DFT results

Calculations on the band of the O-H stretch of hydrogen-bonded OH bonded to Si (the 3rd highest in wavenumber of 3 such; one mode per cell) at the reacting site after the step O-H* + Hf(NMe2)4 → O-Hf(NMe2)3* + HNMe2 on 4H-SiC(0001), with one OH on each top Si atom (1.0 nm² cell) with rev-vdW-DF2 (remark: an idealized termination; the product may have lower forms) yield a harmonic vibrational frequency of 2168 1/cm. With r2SCAN+rVV10, we obtain for the band of the Ga-O stretch of OH bonded to Ga (the higher in wavenumber of 2 such; one mode per cell) at the reacting site before the step O-H* + TiCl4 → O-TiCl3* + HCl on amorphous InGaZnO4 with 6.9 OH per nm² (1.2 nm² cell) (remark: such values missed their lab check in r2SCAN+rVV10; one small patch, and a learned potential made the glass) a harmonic vibrational frequency of 683 1/cm and a harmonic frequency ω of the deuterated analog (D for H) of 668 1/cm. With r2SCAN+rVV10, we obtain for the band of the O-H stretch of OH bonded to Hf (the 2nd highest in wavenumber of 3 such; one mode per cell) at the reacting site before the step Hf-O-H* + Zr(NMe2)4 → Hf-O-Zr(NMe2)3* + HNMe2 (earlier: HfCl4 binds at O-H and loses Cl as HCl, then H2O replaces the grafted group's Cl with OH, releasing HCl (three times)) on OH-terminated α-cristobalite SiO2(101) with 4.9 single Si-OH groups per nm² (cell area 1.6 nm²) (remark: such values missed their lab check in r2SCAN+rVV10) a harmonic vibrational frequency of 3852 1/cm, a ν_anh (Morse estimate) of 3667 1/cm and a harmonic frequency ω of the deuterated analog (D for H) of 2806 1/cm. Calculations on the band of the bend of OH bonded to Hf (one mode per cell) at the reacting site before the step O-H* + MoO2Cl2 → O-MoO2Cl* + HCl on amorphous HfO2 with 6.7 OH per nm² (1.2 nm² cell) with PBEsol (remark: such values missed their lab check in r2SCAN+rVV10; one small patch, and a learned potential made the glass) yield a harmonic vibrational frequency of 833 1/cm. With PBEsol, we obtain for the band of the bend of OH bonded to two Al (the 2nd highest in wavenumber of 3 such; 5 modes per cell) at the reacting site after the step O-H* + (O)2MoF4* → (O)3MoF3* + HF (earlier: MoF6 binds at O-H and loses F as HF, then the grafted group loses F as HF to another O-H) on α-Al2O3(0001) (hydroxylated, bridging OH: 15.3 nm⁻²) (cell area 1.4 nm²) (remark: such values missed their lab check in r2SCAN+rVV10; the product may have lower forms) an intensity-weighted centroid of the harmonic frequencies of 895 1/cm. Calculations on a gain peak (mostly the antisymmetric deformation of CH3 bonded to C; the higher in wavenumber of 2 such) in the infrared difference spectrum (after less before, reacting groups only, field normal to the surface, 20 cm-1 line width) of the step SiH3(NiPr2) → SiH3* + NiPr2* on bare Mo(110) (1.1 nm² cell) with r2SCAN+rVV10 (remark: such values missed their lab check in r2SCAN+rVV10; the product may have lower forms) yield a harmonic vibrational frequency of 1483 1/cm. Calculations on the band of the antisymmetric Si-H stretch of SiH3 bonded to Ge (2 modes per cell) at the reacting site after the step SiH4(g) → SiH3* + H* (at the two atoms of one dimer (bare Ge and bare Ge)) on otherwise Cl-covered Ge(001)-2×1 (2.6 nm² cell) with r2SCAN+rVV10 (remark: the product may have lower forms) yield an intensity-weighted centroid of the harmonic frequencies of 2256 1/cm, a ν_anh (Morse estimate) of 2180 1/cm and a harmonic frequency ω of the deuterated analog (D for H) of 1631 1/cm. Calculations on the band of the C-O stretch of O bonded to C and Ru (the higher in wavenumber of 2 such; one mode per cell) at the reacting site after the step Cu(acac)2 → Cu(acac)* + acac* on bare Ru(0001) (1.0 nm² cell) with r2SCAN+rVV10 (remark: such values missed their lab check in r2SCAN+rVV10; the product may have lower forms) yield a harmonic vibrational frequency of 1537 1/cm and a harmonic frequency ω of the deuterated analog (D for H) of 1520 1/cm. Calculations on the band of the antisymmetric Si-N stretch of N bonded to Hf and two Si (one mode per cell) at the reacting site before the step N-H* + N-HfCl3* → (N)2HfCl2* + HCl (earlier: HfCl4 binds at N-H and loses Cl as HCl) on β-phase Si3N4 (0001) surface with areal densities of 6.0 NH2/nm² and 6.0 NH/nm² (cell area 1.5 nm²) with rev-vdW-DF2 (remark: such values missed their lab check in r2SCAN+rVV10) yield a harmonic vibrational frequency of 1014 1/cm. With rev-vdW-DF2, we obtain for the band of the umbrella of SiH3 bonded to Si (2 modes per cell) at the reacting site after the step Si2H6(g) → SiH3* + SiH3* (at two neighbouring top atoms (bare Si and bare Si)) on Si(111) slab with H atoms on the remaining surface sites (cell area 1.2 nm²) (remark: the product may have lower forms) an intensity-weighted centroid of the harmonic frequencies of 842 1/cm.